Simulation summary

crystal & system & functional & remark & isotropic ²⁷Al hyperfine coupling a [MHz] & axial ²⁷Al hyperfine coupling b (A∥ = a + 2b) [MHz] \\
\hline
aluminum nitride & Zr$_{Al}$-Be$_{Al}$, charge +1, spin 1/2, about C1 symmetry, nucleus: Al with 4 N at 1.87 to 1.89 Å, 1.88 Å from the atom with the most spin & DD-PBE0 on HSE06 geometries & the isotropic part lacks core polarization & -27.7 & 1.14 \\